Computed values

r2SCAN gives the (111) surface of La2MgO4 (Cmce) (ending in O over La, La, O and O, from the bulk band edges) an E_vac − E_CBM of 0.7 eV. r2SCAN gives the (001) surface of Ni3Sn(PO4)4 (Pm) (ending in O over P, O, 2 O and Ni, from the bulk band edges) (remark: The electron affinity lies outside the usual range, so it may be wrong) an E_vac − E_CBM of 9.2 eV. r2SCAN predicts that Zn2InGaO5(10-12) surface (P63/mmc, hexagonal) (outermost layer half a plane of O, subsurface O, half a plane of Ga, Zn, half a plane of O and O, from the bulk band edges) has an E_vac − E_CBM of 4.5 eV. r2SCAN+rVV10 gives the (110) surface of AgAlTeS (Cc) (ending in Ag over Te, from the bulk band edges) an E_vac − E_CBM of 3.6 eV.